Crystal & Space group & Case & Method & Remark & Result \\
\hline
HZO (HfZrO4) & Pc, monoclinic & substitutional F on the O site complexed with an O monovacancy, polar orthorhombic phase, Hf and Zr in alternate (001) planes, charge 0, spin 1/2, on the O site with 2 Hf and 1 Zr at a mean 2.11 Å and the O site with 2 Hf and 2 Zr at a mean 2.19 Å, about C1 symmetry, nucleus: F with 2 Hf at 2.19 to 2.28 Å, 1 Zr at 2.31 Å and 1 O at 2.50 Å, part of the defect, 5.12 Å from the atom with the most spin & DD-PBE0 on HSE06 geometries & - & Fermi contact hyperfine constant for ¹⁹F 6.37 MHz; anisotropic ¹⁹F hyperfine constant b (A∥ = a + 2b) 2.43 MHz; integrated spin magnetization in the atom's Voronoi volume 0.006 electrons \\
ruthenium (Ru) & P63/mmc, hexagonal & (4-1-30)-oriented surface, miscut from (10-10), no reconstruction, short first interlayer spacing on the terrace, second-lowest-energy step-edge termination (PBEsol), minimum coordination number 5 at Ru & r²SCAN+rVV10 on rescaled PBEsol geometries & not checked against measurements; run without spin, though a magnetic state lies lower & surface energy 3.87 J/m^2 \\
interstitial O at the coincidence interface of tetragonal MoSi2(110) with N-terminated wurtzite AlN(000-1) & - & most stable site, solute coverage 1 atom per 0.71 nm², 4:9 coincidence cell, 0.1° rotation, AlN strained -2.8% and -3.1% & r2SCAN & an idealized interface, with no sites tried inside the AlN & smallest O-Si spacing around the O solute 1.63 Å; Bader charge of the O solute -1.71 e; volume of the Voronoi polyhedron around the O solute 13.5 Å3 \\
Ti substituting for In, with extra H, close to the interface of amorphous Al2O3 with bixbyite-type In2O3(001) & - & distance to interface 1: 3.7 Å, bixbyite In2O3 side & HSE06 & one site in one model; shallow levels aren't counted & energetically favored defect charge across the full bandgap of bixbyite In2O3 2 e \\
gaseous Zn(nPr) & - & name: propylzinc & ωB97X-D3(BJ) & - & central atom–ligand distance d(Zn–C) 2.050 Å \\
otherwise bare In2O3(111) slab in the bixbyite structure carrying 5.1 adsorbed HCl per nm² & - & 1.78 nm² slab cell & r²SCAN+rVV10 & a rebuilt layer, which a real surface needn't reach & vacuum potential energy step change from the unmodified surface, relative to the deep-slab potential 0.55 eV \\
loss of one F atom from adsorbed SiF3CH3 to the surface, forming SiF2CH3* and F*, on Si-terminated NbSi2(10-12) & - & - & harmonic transition-state theory on r²SCAN+rVV10//rev-vdW-DF2 & the same calculation in rev-vdW-DF2 missed its lab check on barriers & base-10 logarithm of the forward reaction rate constant in s⁻¹ at 200 °C 3.0; base-10 logarithm of the forward reaction rate constant in s⁻¹ at 300 °C 4.5; base-10 logarithm of the forward reaction rate constant in s⁻¹ at 400 °C 5.6; log10 of the reverse rate constant in s⁻¹ at 300 °C, per site at unit coverages 3.8; log10 of the probability of reaction per surface impingement from the gas at 300 °C -8.3 \\
isolated system of one neutral argon atom and one neutral niobium atom & - & spin-polarized (unrestricted), lowest state found & scalar-relativistic r²SCAN & - & net number of unpaired spins at a separation of 0.6 Å 3; net number of unpaired spins at a separation of 0.7 Å 1; net number of unpaired spins at a separation of 0.8 Å 3; net number of unpaired spins at a separation of 0.9 Å 3; net number of unpaired spins at a separation of 1 Å 1; net number of unpaired spins at a separation of 1.1 Å 5 \\
rhombohedral molybdenum disulfide & - & substitutional Sn on the Mo site & DD-RSH-CAM & - & most positive thermodynamically stable charge state 0.00 e; minimum stable charge state -2 e \\
gas-phase reaction between TiI4 and CH3 yielding TiI3 and CH3I by abstraction & - & - & PBE0-D3(BJ)//ωB97X-D3(BJ) & the same calculation in ωB97M-V missed its lab check on activation energies & activation enthalpy at 298 K relative to the separated reactants on the doublet surface 20.4 kJ mol⁻¹ \\
pristine NiSi(010) in the Pnma setting with b as the smallest lattice parameter & - & surface Ni atom (bonded to 4 Si, and to Cl of the adsorbate; 0.2 Å above the adsorbate-free surface's top heavy atom) beside reacted AlMe2Cl (split into CH3AlCl (on Ni and Si) and CH3 (on Si)), surface coverage 0.89 nm⁻² & PBEsol ΔSCF on r²SCAN+rVV10 geometries & its lab check passed, but had no case like this; the thin slab distorts; the surface is metastable, as it has a lower form; its calibration, in a metal, may not carry over; other products may be lower & Ni 2p3/2 core-level binding energy relative to EF (calibrated against one experimental peak) 852.78 eV \\
niobium trialuminide (NbAl3) & I4/mmm, tetragonal & V_Nb–O complex, O adjacent to 4 Al & r2SCAN & not checked against measurements & binding energy Eb between the vacancy and the O interstitial (zero-point vibrations omitted, positive if binding is favourable) 1.97 eV; vacancy trapping energy of interstitial oxygen with zero-point correction (positive when trapping is favorable) 1.97 eV \\
MoSi2(10-11) surface reaction SiH2CH3* → SiHCH3* + H* (hexagonal crystal structure, Si-terminated slab) & - & - & harmonic transition-state theory on r²SCAN+rVV10//rev-vdW-DF2 & the same calculation in rev-vdW-DF2 missed its lab check on barriers & base-10 logarithm of the forward reaction rate constant in s⁻¹ at 200 °C 10.2; base-10 logarithm of the forward reaction rate constant in s⁻¹ at 300 °C 10.7; base-10 logarithm of the forward reaction rate constant in s⁻¹ at 400 °C 11.0; log10 of the reverse rate constant in s⁻¹ at 300 °C, per site at unit coverages 5.7 \\
scandium trialuminide (Al3Sc) & Pm-3m, cubic & freestanding 1.88 nm thick membrane with (110) surface orientation, made, atomic layers: 13, termination: Al on both faces & r2SCAN & - & N(EF) 0.414 states/(eV atom) \\
InGaZnO4 quenched into the amorphous state at 3 K ps⁻¹ & - & O atom (bonded to 3 Ga; 3.06 Å from the defect) at an O vacancy (charge 0; the missing O was bonded to 2 In and 1 Zn; nearest metals Zn at 1.6 Å, In at 1.9 Å, In at 1.9 Å, Ga at 3.3 Å and Zn at 3.6 Å) & LAK on r²SCAN geometries & such values missed their lab check; a learned potential made the glass & ¹⁷O quadrupole coupling constant (C_Q) 4.57 MHz \\
SiCl3CH3 adsorbed on Ir(111) & - & - & rev-vdW-DF2 & - & ΔZPVE on adsorption 0 eV; Bader net charge Q_ads 0.04 e; adsorption-induced work function change at a coverage of one adsorbate per 1.03 nm² -0.58 eV; ω_max of the adsorbate (harmonic) 3038 cm⁻¹ \\